Simulation summary

adsorbed CH$_3$CCH on Ru(10$\bar{1}$5) by rev-vdW-DF2 -> smallest bond length between C of the adsorbate and Ru of the surface 2.12 Å, smallest bond length between H of the adsorbate and Ru of the surface 1.88 Å, longest intra-adsorbate C-H bond length 1.19 Å, longest C-C bond length in the adsorbate 1.51 Å
4-hydroxypent-3-en-2-one (acetylacetone enol) adsorbed on the bare RuAl (110) facet, not dissociated, surface concentration 1.00E14 cm-2 by r2SCAN+rVV10 -> shortest C_ads–Ru_surf bond distance 2.16 Å, shortest O_ads–Al_surf bond distance 1.86 Å, shortest H_ads–Ru_surf bond distance 1.82 Å, largest Δr(C–O) upon adsorption 0.142 Å, largest Δr(C–H) upon adsorption 0.112 Å, largest C-C bond length change upon adsorption 0.052 Å
tmm adsorbed on Ru/Si-terminated CsCl-type RuSi(110), tmm: trimethylenemethane by rev-vdW-DF2 -> smallest bond length between C of the adsorbate and Ru of the surface 2.26 Å, smallest bond length between C of the adsorbate and Si of the surface 1.95 Å, longest C-C bond length in the adsorbate 1.48 Å
Al(CH3)3 adsorbed on the bare RuO$_2$(110) surface, not dissociated, surface concentration 0.85E14 cm-2 by r2SCAN+rVV10 (remark: the slab's magnetism is unchecked; the slab's magnetism is probably much exaggerated; at best metastable, as a reacted form is lower in r2SCAN+rVV10) -> shortest C_ads–Ru_surf bond distance 2.28 Å, shortest Al_ads–O_surf bond distance 1.84 Å, largest Δr(Al–C) upon adsorption 0.155 Å